When a vacancy of O in rutile GeO2 in P42/mnm (charge +1, spin 1/2, about C2v symmetry, nucleus: Ge with 6 O at 1.87 to 1.91 Å, 3.42 Å from the atom with the most spin, mean of 4 alike) is calculated with DD-PBE0 on HSE06 geometries (remark: this charge is never the stable one), the ⁷³Ge NQCC (eQV_zz/h) is 16.8 MHz and the integrated spin magnetization in the atom's Voronoi volume is 0.004 electrons.